DFT results

Formula & Symmetry & Case & Theory & Remark & Result \\
\hline
SrLaPt2P2 & P-3m1 & - & DFT-r2SCAN & - & heat of formation -1.4 eV atom⁻¹ \\
YPdZnGe2 & I-4m2 & Si dopant on a Ge site, 1 of 10 replaced & DFT-HSE06 & - & substitution energy E_sub -0.2 eV \\
MoVSe2Te2 & P3m1 & Ta dopant on a vanadium site, 1 of 4 replaced & PBEsol+DMFT & - & largest persistent d-electron local moment in the paramagnet 0.892 μB; largest equal-time local magnetic moment of any d shell 2.024 μB \\
RbGeO6I(11-20) surface & P312 & 7.6 Å thin film & DFT-HSE06 & - & average distance from each atom to its closest neighbor 1.910 Å; geometric slab thickness excluding atomic radii 7.625 Å; separation of the closest pair of atoms 1.652 Å \\
TiMo3Se8 & Pmm2 & P dopant on a Se site (site 3 of 4), 1 of 16 replaced & DFT-r2SCAN & - & electronic density of states near the Fermi level (within about 0.4 eV) 0.426 states/eV per atom \\
WRh3 & P63/mmc & Zr substituting for W, 1 in 6 & r2SCAN+SOC & doubtful: the average over energy may be far from the value at the Fermi level itself, and can even change the other way & electronic density of states near the Fermi level (within about 0.4 eV) 0.658 states/eV per atom \\
SrRh6GeAs3 & P-6m2 & Sn substituting for As, 1 in 9 & DFT-HSE06 & - & substitution energy E_sub 0.6 eV \\
ordered Ge0.875Si0.125 & Pm & neutral Ge-site vacancy (site 2 of 7), 32-atom simulation cell, Si-rich chemical potentials & DFT (LDA) & doubtful: it includes the strain energy of another functional's geometry & E_f 2.6 eV \\
Cs4Ga2H8ClF & I4/mmm & - & DFT-r2SCAN & - & cell volume per atom 24 A^3/atom \\
Y3C2 & P-3m1 & - & DFT-HSE06 & doubtful: it includes the strain energy of another functional's geometry & heat of formation -0.4 eV atom⁻¹ \\
YAg9Bi2 & P-1 & - & DFT-PBEsol & - & electronic density of states near the Fermi level (within about 0.4 eV) 0.446 states/eV per atom \\
ZrSn4S2Se8 & P1 & neutral Se-site vacancy (site 5 of 8), 30-atom cell, chemical potentials of the pure elements & DFT (LDA) & doubtful: it includes the strain energy of another functional's geometry & E_f 1.7 eV \\